Calculated properties

According to r2SCAN+rVV10, rhombohedral Ba4N2HI [R-3m] has a density ρ of 5.36 g cm⁻³, an energy relative to the most stable decomposition products of 16 meV per atom and a cohesion energy of 3.79 eV/atom.
According to DFT-r2SCAN, cubic Lu3InO6 [Ia-3] has a volume of 13.7 Å3/atom.
At the DFT-r2SCAN level, Nd2TiN2S2 [Fmm2] (remark: 4f levels left out) shows a theoretical min. direct gap of 1.02 eV.
At the DFT-r2SCAN level, Lu3AlN [Pm-3m] shows a magnetic moment per atom of 0.00 Bohr magnetons per atom.